wurtzite GaN with Ca on 12.5% of the cation sites and Ge on 12.5% of the cation sites, stress-free, one quasi-random Ga36Ca6Ge6N48 cell | GGA-PBEsol (remark: not checked against measurements) | c-axis longitudinal acoustic velocity with piezoelectric stiffening 7.32 km s⁻¹
Sr/Sn co-substituted wurtzite AlN with cation-site fractions of 25% Sr and 25% Sn, no applied stress, one SQS realization with cell contents Al24Sr12Sn12N48 | r²SCAN+rVV10 (remark: the gap is narrow, which makes responses unsure) | c-axis longitudinal acoustic velocity with piezoelectric stiffening 6.81 km s⁻¹